Simulation summary

Crystal, System, Functional, Remark, Lower limit of log10 of the uptake rate on Mo(110) over that on SiO2 (250 °C), Lower limit of log10 of the uptake rate on Mo(110) over that on SiO2 (350 °C), Upper limit of log10 of the uptake rate on Mo(110) over that on SiO2 (250 °C), Upper limit of log10 of the uptake rate on Mo(110) over that on SiO2 (350 °C)
clean (110) surface of molybdenum in comparison with amorphous SiO₂ bearing 4.1 OH per square nanometer, "initial uptake of bis(tert-butylimido)bis(dimethylamido)molybdenum after the inhibitor bis(dimethylamino)dimethylsilane (100 Pa; a layer with a one-molecule gap in each cell wherever it stays), precursor at 10 Pa", transition-state theory on r2SCAN+rVV10 (no better than guessing on published processes), "this method missed its lab check on sticking probabilities; first steps on ideal surfaces, not a film's selectivity; one patch of a glass that a learned potential made; the limits are for a further step that takes 1 s or no time; the slab has a lower form; this approach missed its lab check on selectivity; uptake on Mo(110) is rough; uptake on SiO2 is rough", 5.4, 2.7, 7.8, 8.5